At the DFT (PBEsol) level, In2BSb3 (space group I-4m2) shows a theoretical density of 5.905 g/cm^3, a mean NN distance of 2.592 angstrom, a unit-cell edge length a of 4.239 angstrom, a c of 18.96 angstrom and a mean bond length between the B site and its 4 nearest neighbours of 2.425 angstrom. According to r2SCAN+rVV10, Ti3S5Te (space group P31m) has a theoretical density of 3.783 g/cm^3, a mean NN distance of 2.442 angstrom, a unit-cell edge length a of 6.000 angstrom, a c of 6.075 angstrom and a mean bond length between the Ti site and its 6 nearest neighbours of 2.478 angstrom. At the DFT (PBEsol) level, BaCaAgAuBi2 (space group C2/m) shows a theoretical density of 8.761 g/cm^3, a mean NN distance of 2.995 angstrom, a unit-cell edge length a of 18.72 angstrom, a b lattice parameter of 4.849 angstrom, a c of 8.387 angstrom and a conventional unit cell angle β of 116.3 °. At the DFT (r2SCAN) level, Sr2H3F (space group Pn-3m) shows a theoretical density of 3.307 g/cm^3, a mean NN distance of 2.524 angstrom, a unit-cell edge length a of 5.830 angstrom, a mean bond length at the F site for 4-fold coordination of 2.524 angstrom and a mean bond length at the H site for 4-fold coordination of 2.524 angstrom. At the DFT (r2SCAN) level, TaW2MoCo2 (space group Fmm2) shows a theoretical density of 14.81 g/cm^3, a mean NN distance of 2.495 angstrom, a unit-cell edge length a of 4.793 angstrom, a b lattice parameter of 8.451 angstrom, a c of 8.438 angstrom and a mean bond length between the W site and its 15 nearest neighbours of 2.900 angstrom. According to DFT (r2SCAN), Nb5Cr (space group Cmmm) has a theoretical density of 8.434 g/cm^3, a mean NN distance of 2.687 angstrom, a unit-cell edge length a of 4.706 angstrom, a b lattice parameter of 13.35 angstrom, a c of 3.237 angstrom and an average distance from the Nb site to its first coordination shell of 2.961 angstrom. At the DFT (PBEsol) level, Na4SeS (space group P4/mmm) shows a theoretical density of 2.317 g/cm^3, a mean NN distance of 2.851 angstrom, a mean bond length at the S site for 8-fold coordination of 2.842 angstrom and a mean bond length at the Se site for 8-fold coordination of 2.897 angstrom. In the lab, BiNbO4 (phase not stated) shows a density of 7.297 g/cm³ (from XRD lattice parameters). According to hybrid DFT (HSE06), BiNbO4 (space group I41/a) has a theoretical density of 7.583 g/cm^3, a mean NN distance of 1.955 angstrom, a unit-cell edge length a of 5.312 angstrom, a c of 11.36 angstrom and a mean bond length between the Nb site and its 4 nearest neighbours of 1.860 angstrom. According to DFT (r2SCAN), CdZr2N (space group R-3m) has a theoretical density of 7.334 g/cm^3, a mean NN distance of 2.479 angstrom, a unit-cell edge length a of 3.306 angstrom, a c of 22.16 angstrom and a mean bond length between the Cd site and its 12 nearest neighbours of 3.218 angstrom. At the r2SCAN+D3(BJ) level, PdPtSn2S8 (space group P-1) shows a theoretical density of 5.320 g/cm^3, a mean NN distance of 2.421 angstrom, a unit-cell edge length a of 5.935 angstrom, a b lattice parameter of 7.173 angstrom, a c of 7.173 angstrom and a mean bond length at the Pd site for 6-fold coordination of 2.407 angstrom. At the DFT (r2SCAN) level, CdBe2STe2 (space group C222) shows a theoretical density of 5.391 g/cm^3, a mean NN distance of 2.465 angstrom, a unit-cell edge length a of 3.926 angstrom, a b lattice parameter of 7.004 angstrom, a c of 9.357 angstrom and a mean bond length between the Be site and its 4 nearest neighbours of 2.407 angstrom. According to DFT (r2SCAN), AgCuSb (space group F-43m) (-1.5% (001) biaxial strain) has a theoretical density of 8.413 g/cm^3, a mean NN distance of 2.659 angstrom, a shortest bond length from Sb to its first coordination sphere of 2.659 angstrom, a maximum first-shell bond length around antimony of 2.659 angstrom and a strain perpendicular to the (001) plane of 2.147 %. Experimentally, MgS (cubic, Fm-3m) at ambient pressure has a density of 2.68 g/cm³ (298 K). According to DFT (r2SCAN), MgS (space group P42/mnm) (6 GPa) has a theoretical density of 2.853 g/cm^3, a mean NN distance of 2.541 angstrom, a shortest bond length from S to its first coordination sphere of 2.541 angstrom, a maximum first-shell bond length around sulfur of 2.541 angstrom and a relative volume variation of -30.28 %. According to DFT (r2SCAN), HfTiSi (space group P-62m) has a theoretical density of 8.232 g/cm^3, a mean NN distance of 2.646 angstrom, a unit-cell edge length a of 6.978 angstrom, a c of 3.651 angstrom and a mean bond length between the Hf site and its 11 nearest neighbours of 2.942 angstrom. At the DFT (r2SCAN) level, Hf4NbMoC6 (space group C2/m) shows a theoretical density of 11.38 g/cm^3, a mean NN distance of 2.268 angstrom, a unit-cell edge length a of 16.76 angstrom, a b lattice parameter of 3.221 angstrom, a c of 5.586 angstrom and a conventional unit cell angle β of 109.4 °. At the DFT (r2SCAN) level, CaTi2Ir2 (space group I4/mmm) shows a theoretical density of 8.913 g/cm^3, a mean NN distance of 2.685 angstrom, a unit-cell edge length a of 4.232 angstrom, a c of 10.82 angstrom and a mean bond length between the Ti site and its 4 nearest neighbours of 2.541 angstrom. According to DFT (r2SCAN), Ba2Zn3S5 (space group Cmmm) has a theoretical density of 4.143 g/cm^3, a mean NN distance of 2.531 angstrom, a unit-cell edge length a of 4.977 angstrom, a b lattice parameter of 24.01 angstrom, a c of 4.232 angstrom and a mean bond length between the Zn site and its 4 nearest neighbours of 2.426 angstrom. According to DFT (r2SCAN), Ba2LaAuO6 (space group Fm-3m) has a theoretical density of 7.375 g/cm^3, a mean NN distance of 2.235 angstrom, a unit-cell edge length a of 8.601 angstrom and a mean bond length between the La site and its 6 nearest neighbours of 2.307 angstrom. Experiment gives Ti2O (hexagonal, P-3m1) a density of 5 g/cm³ (X-ray density). According to DFT (r2SCAN), Ti2O (space group Pnnm) has a theoretical density of 5.136 g/cm^3, a mean NN distance of 2.089 angstrom, a unit-cell edge length a of 4.724 angstrom, a b lattice parameter of 5.260 angstrom, a c of 2.908 angstrom and a mean bond length between the Ti site and its 3 nearest neighbours of 2.095 angstrom. According to DFT (r2SCAN), Mg2Cd4ZnTe7 (space group R3m) has a theoretical density of 5.104 g/cm^3, a mean NN distance of 2.781 angstrom, a unit-cell edge length a of 4.572 angstrom, a c of 78.54 angstrom and a mean bond length between the Te site and its 4 nearest neighbours of 2.803 angstrom. At the r2SCAN+D3(BJ) level, In2Ga2S3Te (space group Cm) shows a theoretical density of 4.718 g/cm^3, a mean NN distance of 2.429 angstrom, a unit-cell edge length a of 16.34 angstrom, a b lattice parameter of 3.863 angstrom, a c of 6.675 angstrom and a conventional unit cell angle β of 97.77 °. At the hybrid DFT (HSE06) level, K2Na2SiO4 (space group C2/m) shows a theoretical density of 2.934 g/cm^3, a mean NN distance of 2.052 angstrom, a unit-cell edge length a of 12.12 angstrom, a b lattice parameter of 3.140 angstrom, a c of 8.290 angstrom and a conventional unit cell angle β of 129.1 °. At the DFT (r2SCAN) level, RuPt2 (space group Cmcm) shows a theoretical density of 18.45 g/cm^3, a mean NN distance of 2.671 angstrom, a unit-cell edge length a of 8.215 angstrom, a b lattice parameter of 4.728 angstrom, a c of 4.553 angstrom and a mean bond length between the Pt site and its 12 nearest neighbours of 2.758 angstrom. In experiments on SrSnO3 (perovskite, Pnma), the density is 6.434 g/cm³ (from unit-cell volume). According to hybrid DFT (HSE06), tetragonal perovskite SrSnO3 has a theoretical density of 6.407 g/cm^3, a mean NN distance of 2.157 angstrom, a unit-cell edge length a of 5.668 angstrom, a c of 8.205 angstrom and a mean bond length at the Sn site for 6-fold coordination of 2.049 angstrom.